First-principles data

1. clean Mo(110), surface Mo atom (bonded to H and 10 Mo, and to Si of the adsorbate; level with the adsorbate-free surface's top heavy atom; one of 2 alike) beside reacted SiH2(NHtBu)2 (split into C8H21N2Si (on Mo) and H (on Mo)), surface coverage 0.65 nm⁻²: RPBE ΔSCF on r2SCAN+rVV10 geometries (remark: its lab check passed, but had no case like this; other products may be lower) core-level Mo 3d5/2 binding energy (from the Fermi level, calibrated to one measured line) 227.53 eV, core-level Mo 3d5/2 binding-energy shift (relative to the substrate's own line) -0.37 eV